Calculations on GaN (P63mc) at a doping level of 2.7×10²¹ cm⁻³ (6.25% substitution of Ga by Ca) (periodically repeated neutral dopants, lattice constants fixed at the undoped r2SCAN values, no SOC) with r2SCAN (remark: not checked against measurements) yield a shift of the conduction band minimum on doping, referenced to the host atomic cores of 0.127 eV, a Bloch character retained by the conduction band edge of 94 %, a Ca contribution to the conduction band minimum of 0.4 % and a CBM exchange splitting ΔEex (minority − majority) of 0.037 eV.
With r2SCAN, we obtain for Nb at the Rh Σ3 (112)[1-10] symmetric tilt GB (fcc) (solute swapped for a Rh atom 3.6 Å from the plane of the boundary, one per 0.71 nm² of boundary area) (remark: this method missed its lab check) an E_seg relative to a substitutional site in bulk Rh (negative if bound) of 0.10 eV.
Calculations on indium replacing hafnium (In_{Hf}) in ferroelectric orthorhombic HfO₂ (total magnetization (μB): 0 for q = -1, 1 for q = -2) with HSE06 (remark: one charge is never the lowest (negative U); such values missed their lab check) yield a Franck–Condon energy EFC in final charge state -1, from the ground-state geometry of initial charge state -2 of 1.22 eV, a Huang-Rhys parameter for charge state -1, from the relaxed geometry of charge state -2 of 25, an effective phonon energy ħΩ in charge state -1, along the -1/-2 configuration coordinate of 44 meV, an effective phonon energy ħΩ in charge state -2, along the -1/-2 configuration coordinate of 33 meV and a free-to-bound emission linewidth at 0 K (hole capture in charge state -2) of 0.60 eV.
With r²SCAN+rVV10, we obtain for an isolated slab with 12 metal-atom layers built from bulk ferroelectric Pca21 Hf₀.₅Zr₀.₅O₂ in the (011) orientation (polar axis along c, alternating Hf and Zr planes, clean surfaces) (remark: not checked against measurements; it may have no barrier to the lower form; only metastable) an avg. bond length (cation layer no. 1 from the +P surface) of 2.039 angstrom, an avg. bond length (cation layer no. 2 from the +P surface) of 2.122 angstrom, an avg. bond length (cation layer no. 3 from the +P surface) of 2.130 angstrom, an avg. bond length (cation layer no. 4 from the +P surface) of 2.130 angstrom, an avg. bond length (cation layer no. 5 from the +P surface) of 2.127 angstrom and an avg. bond length (cation layer no. 6 from the +P surface) of 2.123 angstrom.
With rev-vdW-DF2, we obtain for Ru(chd)(CO)3 adsorbed on Al/Ru-terminated RuAl(110) (chd: 1,3-cyclohexadiene) a nearest surface Al distance from adsorbate Ru of 2.67 angstrom, a shortest bond from adsorbate Ru to surface Ru of 2.82 angstrom, a nearest surface Ru distance from adsorbate C of 2.00 angstrom, a nearest surface Al distance from adsorbate C of 2.28 angstrom, a nearest surface Ru distance from adsorbate O of 2.19 angstrom and a longest intra-adsorbate Ru-C bond length of 2.38 angstrom.
With one-shot HSE06 on r²SCAN+rVV10 orbitals and geometries, we obtain for a free-standing (010) film of 6 cation layers cut from monoclinic (P21/c) ZrO2 (with 1 × (3 O replaced by 2 N) on each face per 27 Å² cell) (remark: not checked against measurements; the k-mesh can miss a band edge) a two-surface average ionization energy (IE) of 6.12 eV and an electron affinity averaged over both surfaces of 2.42 eV.
Calculations on the [NiF(H₂O)₅]²⁺/[NiF(H₂O)₅]⁺ couple in aqueous solution with PBE0-D3(BJ)/SMD//B3LYP-D4 with no outer waters and a literature proton hydration energy (remark: the same calculation in ωB97M-V/SMD missed its lab check; the method's mean absolute error on like measurements is 0.38 V) yield a standard electrode potential vs SHE of 2.94 V.
With PBEsol, we obtain for the band of the symmetric Ru-C stretch of CH bonded to two C and Ru (one mode per cell) at the reacting site after the step O-H* + Ru(EtCp)2 → O-Ru(EtCp)* + EtCpH on hydroxylated alpha-Al₂O₃ (0001) carrying 15.3 × 10¹⁴ bridging OH/cm² (cell area 1.4 nm²) (remark: the product may have lower forms) a mean length of the bonds involved in the stretch of 2.095 angstrom.
Calculations on one Sr atom on free-standing pristine monolayer 1H-MoS2 with r²SCAN+rVV10 (remark: not checked against measurements; assumes that the spin changes freely) yield a through-sheet diffusion barrier from the deepest site of 7.88 eV.
Calculations on the surface reaction Ir(cyclo[C(CH₂)CHCHCHCH])_ads → Ir_ads + cyclo[C(CH₂)CHCHCHCH]_ads on Ir(100) with rev-vdW-DF2 yield a length of the breaking Ir-C bond in the transition state of 2.76 angstrom, a ν_imag of the transition state (magnitude, slab frozen) of 92 cm⁻¹, a total net Bader charge of the adsorbed species in the TS geometry of -0.24 e and a zero-point vibrational energy correction to the forward reaction barrier of -0.01 eV.
Calculations on the gas-phase dissociation P(NH2)(OtBu)2 → P(NH2)(OtBu) + OtBu with r²SCAN-D4//ωB97X-D3(BJ) (remark: not checked against measurements) yield a bond cleavage energy at 0 K of 3.60 eV.
With r2SCAN, we obtain for an O atom (bonded to 4 Zn; 3.58 Å from the defect) at interstitial H (charge -1; as a hydroxyl; nearest metals Zn at 2.4 Å, Zn at 2.5 Å, Zn at 2.5 Å, Zn at 2.8 Å and Zn at 3.1 Å) in amorphous Ga-Zn-O with Ga:Zn = 1:5 (remark: such values missed their lab check; a learned potential made the glass; it may ionize in a larger cell; metals trap two of the electrons, and in HSE06 such forms are almost never as stable as charge +1) a C_Q(¹⁷O) of 2.15 MHz and an asymmetry ηQ of the quadrupole coupling tensor of 0.75.
With r2SCAN, we obtain for an O atom (neighbours Ga at 1.80 Å (which has 3 O), Ga at 1.89 Å (4 O); 1.94 Å from the defect) at an O vacancy with one H 3.7 Å away (charge 0; as H on metal; the missing O was bonded to 3 Ga; the metals nearest to the vacant site are Ga at 1.8 Å, Ga at 1.9 Å, In at 2.7 Å, Ga at 2.9 Å and Ga at 3.8 Å) in amorphous In-Ga-O with In:Ga = 1:2 (remark: a learned potential made the glass; this form is never the stable one in HSE06) a s contribution to the local spin moment in the PAW sphere of 0.010 electrons and a p-orbital spin population in the atom's PAW sphere of 0.051 electrons.
With binary-encounter-Bethe (BEB) theory on G0W0 levels//ωB97X-D3(BJ), we obtain for gaseous TiH2F (name: fluorodihydridotitanium) (remark: not checked against measurements; an electronic state is unsure) a σ_ion (total, electron impact, 70 eV) of 5.81 Å², a σ_ion (total, electron impact, 100 eV) of 5.83 Å², a σ_ion (total, electron impact, 200 eV) of 4.92 Å², a σ_ion (total, electron impact, 500 eV) of 3.06 Å² and a σ_ion (total, electron impact, 1000 eV) of 1.90 Å².
With r²SCAN+rVV10, we obtain for the band of the O-H stretch of OH bonded to Si (2 modes per cell) at the reacting site after the step O-H* + O-MoOCl3* → (O)2MoOCl2* + HCl (earlier: MoOCl4 binds at O-H and loses Cl as HCl) on a-SiO₂ surface at a coverage of 4.1 OH/nm² (cell area 1.5 nm²) (remark: not checked against measurements; one small patch, and a learned potential made the glass; the product may have lower forms) an infrared intensity per cell for polarization perpendicular to the surface of 44 km/mol.
Calculations on the removal of one surface atom as Nb(g) on F-covered Nb(110) at a coverage of 6.5 F atoms/nm², starting from the clean surface (0.92 nm² surface cell) with r²SCAN+rVV10 (remark: not checked against measurements; an upper bound) yield an energy of removal at the most favourable site found, using surface ligands where any are needed of 8.05 eV.
Calculations on a Zn atom (bonded to 4 O; 3.22 Å from the defect) at an O vacancy (charge 0; the missing O was bonded to 3 Zn; nearest metals Zn at 1.5 Å, Zn at 1.7 Å, Zn at 1.7 Å, Zn at 2.9 Å and Zn at 3.2 Å) in amorphous In-Zn oxide (In:Zn = 1:2) with r2SCAN (remark: not checked against measurements; a learned potential made the glass; with the core hole its sign may differ) yield an initial-state Zn 1s core-level binding energy shift relative to the Zn average in the defect-free film of 0.24 eV and an initial-state zinc 1s core-electron binding energy minus that of the same atom without the defect of -0.06 eV.
With r2SCAN, we obtain for an O atom (bonded to 1 In, 1 Ga and 2 Zn; 2.75 Å from the defect) at interstitial H (charge +1; as a hydroxyl; nearest metals Zn at 2.3 Å, Zn at 2.5 Å, Ga at 2.7 Å, Ga at 3.0 Å and In at 3.0 Å) in a-InGaZnO₄ model prepared by cooling at 270 K/ps (remark: not checked against measurements; a learned potential made the glass; without the cell's charged background, about 0.2 eV higher per unit of positive charge; with the core hole its sign may differ) an initial-state O 1s core-level binding energy shift relative to the O average in the defect-free film of 0.89 eV and an initial-state oxygen 1s core-electron binding energy minus that of the same atom without the defect of 0.52 eV.
With harmonic transition-state theory on rev-vdW-DF2, we obtain for the elementary step H₂* + I* → HI* + H* on Ti₅Si₃(0001) with mixed Si/Ti termination (remark: this method missed its lab check on barriers; the program warned about an electronic state; the barrier may be too low, as DFT didn't follow the whole path) a log10 of the forward rate coefficient in s⁻¹ per surface site at 200 °C, for unit coverages of the reactants of -15.5, a log10 of the forward rate coefficient in s⁻¹ per surface site at 300 °C, for unit coverages of the reactants of -10.7, a log10 of the forward rate coefficient in s⁻¹ per surface site at 400 °C, for unit coverages of the reactants of -7.4 and a log10 of the reverse rate constant in s⁻¹ at 300 °C, per site at unit coverages of -1.0.
Calculations on the recoil ejection of C from the surface of freestanding graphene (kick 25° from the outward normal at a random open azimuth to the outermost C atom with 3 C-C bonds to the surface, 3.91 nm² cell at 0 K, single trajectory after a 22.07 eV recoil) with r²SCAN molecular dynamics yield a rise in potential energy 3.43 fs into the simulation of 3.46 eV, a rise in potential energy 6.77 fs into the simulation of 8.18 eV, a rise in potential energy 10.79 fs into the simulation of 11.83 eV, a rise in potential energy 14.86 fs into the simulation of 13.78 eV, a rise in potential energy 20.75 fs into the simulation of 15.64 eV and a rise in potential energy 27.84 fs into the simulation of 16.96 eV.
Calculations on the reaction Cu(hfac)(cod)(g) + 11/6 [AlH(CH3)2]3(g) → CuAl2(s) + AlH2(hfac)(g) + 5/2 Al(CH3)3(g) + cod(g) + 7/2 CH4(g) (cod: 1,5-cyclooctadiene, hfac: hexafluoroacetylacetonate) with optB88-vdW//rev-vdW-DF2 (remark: this method missed its lab check, putting depositions too far uphill) yield a reaction energy from total electronic energies of -0.99 eV, a free energy change of the reaction at 200 °C, 1 bar of each gas of -4.26 eV, a free energy change of the reaction at 300 °C, 1 bar of each gas of -4.94 eV and a free energy change of the reaction at 400 °C, 1 bar of each gas of -5.59 eV.
Calculations on oxygen interfacial diffusion at the coincidence-lattice interface of Cu(111) against Al-terminated Al₂O₃(0001) in its α phase (13:4 coincidence cell, rotation angle 13.9°, Al₂O₃ strained by -4.2% and -4.2%) with r2SCAN (remark: this method missed its lab check; an idealized interface; the cell's two interfaces act on each other across the thin layer) yield an energy of substitutional O relative to the lowest-energy O configuration there of 0.61 eV and an E(O_i) − E(most stable O state there) of 0.00 eV.
Calculations on the lithium–silver complex (Li_{Zn}–Ag_{Zn}) in zincite (ZnO) (ground-state configuration in each charge state) with HSE06 (remark: the pair may not be bound; it may have changed its form; not checked against measurements) yield a (-1/-2) charge transition level above the VBM at +2% biaxial strain in the (001) plane of 1.810 eV.
Calculations on Sᵢ diffusion in Al₂Au (Fm-3m, No. 225) (S_Au at rest (Au ejected), p(S₂) = 1 bar, infinite dilution, compound formation suppressed) with r²SCAN+rVV10 + harmonic transition-state theory on rescaled r²SCAN geometries and vibrations (remark: not checked against measurements; the lowest interstitial has a host atom off its site, which may take a high barrier to reach; in the undisturbed crystal it would dissolve less, bind to vacancies more strongly and perhaps move faster) yield a base-10 logarithm of the permeability in atoms per meter per second at 100 °C of -5.1, a base-10 logarithm of the permeability in atoms per meter per second at 400 °C of 5.6 and a base-10 logarithm of the permeability in atoms per meter per second at 800 °C of 10.6.
With HSE06, we obtain for the yttrium–boron complex (Y_{Al}–B_{Al}) in 2H-AlN (ground-state configuration in each charge state) (remark: not checked against measurements) a relaxation volume for q = -1, EF at the VBM of 8.5 Å3, a relaxation volume for q = -1, EF at the CBM of 1.5 Å3, a formation energy shift per percent of tensile biaxial (001) strain, q = -1, at EF = EV of -415 meV/%, a strain derivative of the defect formation energy for uniaxial stress along [100] (tensile strain positive), charge state -1, EF at the VBM, minimum over defect orientations of -207 meV/% and a maximum strain derivative of the defect formation energy over orientations, uniaxial tension along [100], charge state -1, Fermi level at the VBM of -28 meV/%.
With optB88-vdW//rev-vdW-DF2, we obtain for the reaction SiHCl3* → SiHCl2* + Cl* on Si-terminated NiSi2(111) precovered with 1.7 PF3 per nm² (1.15 nm² cell) (remark: the same calculation in rev-vdW-DF2 missed its lab check on clean surfaces' barriers; DFT didn't follow the whole path; it binds differently on the clean surface) a coverage-induced shift of the transition-state energy from its clean-surface value, both relative to the gas phase of -0.13 eV.
With r²SCAN on r²SCAN+rVV10 geometries, we obtain for a surface O atom (bonded to 4 Ga; 1.6 Å below the adsorbate-free surface's top heavy atom) beside reacted H2 (split into H (on Ga) and H (on O)) on bare (010) face of beta-Ga₂O₃ (areal coverage of 0.73 per square nanometer) (remark: the surface is metastable, as it has a lower form; other products may be lower) a ground-state Bader charge of O of -1.30 e and a Bader charge on O in the core-hole state, including the charge of the hole of -0.81 e.
Calculations on the Zn_Si substitutional defect at the (011) twin boundary of MnP-type NiSi (1.51 solute atoms/nm²) with r²SCAN + Landauer transport (remark: this method missed its lab check on pure metals' clean boundaries; the solute hardly binds there; the solute's site lies off the boundary plane; may not be converged) yield a ΔRA relative to the clean boundary of 0.44 fΩ m², an area-specific resistance of 2.28 fΩ m², an average electron reflection coefficient of 56.2 % and a conductance per area from the Landauer formula of 0.2464 ×10¹⁵ S/m².
With ωB97X-D3(BJ), we obtain for the gas-phase formation of ScBr₂Cl and BBrCl₂ from ScBr₃ and BCl₃ via ligand exchange a length of the reacting Sc–Br bond in the first reactant of 2.41 angstrom, a Mayer bond order (MBO) of the reactive Sc–Br bond in the first reactant of 1.12, a first reactant's Hirshfeld charge on scandium of 0.59 e, an internuclear distance of the reacting B–Cl bond in the second reactant of 1.74 angstrom, a Mayer's bond order for the reacting boron-chlorine bond in the second-listed reactant of 1.33 and a Hirshfeld atomic charge q(B) in the second reactant of 0.16 e.
With HSE06, we obtain for ruthenium replacing titanium (Ru_{Ti}) in rutile (TiO₂) (total magnetization (μB): 3 for q = +1, 2 for q = 0, metastable minimum for q = +1) (remark: depends on the cell's size; the host also self-traps holes; such energies were too low in their lab check) a classical (Franck-Condon) emission energy for radiative hole capture at charge 0 of 0.73 eV and a vertical optical transition energy for hole ionization at q = +1 of 2.44 eV.
Calculations on the gas-phase ion-pair formation e⁻ + VHEt3 → VEt3⁺ (rearranged) + H⁻ + e⁻ with PBE0-D3(BJ)//ωB97X-D3(BJ) (remark: not checked against measurements) yield a thermochemical onset at 0 K of 7.70 eV.
With r2SCAN, we obtain for Pd on Ta's site in ferroelectric LiTaO3 (R3c) (remark: this charge state isn't settled) a Bader charge on Pd for defect charge state q = +3 of 1.63 e.